Calculated properties

LDA gives RhCuAl$_2$ [Fm$\bar{3}$m] an E$_{form}$ of -0.64 eV atom⁻¹. PET-MAD-S 1.6+D3(BJ) (machine-learned potential) predicts that LiAsF$_6$ [R$\bar{3}$] has an E$_{form}$ of -2.62 eV atom⁻¹. PET-MAD-S 1.6 (machine-learned potential) gives AlMo$_3$ [P4/mmm] an E$_{form}$ of -0.04 eV atom⁻¹. PET-MAD-S 1.6 (machine-learned potential) predicts that Al$_4$N$_3$As [R3m] has an E$_{form}$ of -1.06 eV atom⁻¹. PET-OMat-S (machine-learned potential) predicts that W$_2$Al$_3$ [I4/mmm] has an E$_{form}$ of 0.08 eV atom⁻¹. PET-OMAD-S (machine-learned potential) predicts that ZnAgSb [F$\bar{4}$3m] has an E$_{form}$ of 0.09 eV atom⁻¹. PBEsol gives InAuCuSn [P3m1] an E$_{form}$ of -0.15 eV atom⁻¹. SevenNet-0 (machine-learned potential) gives Nb2Hf2C3 [I4/mmm] an E$_{form}$ of -0.68 eV atom⁻¹.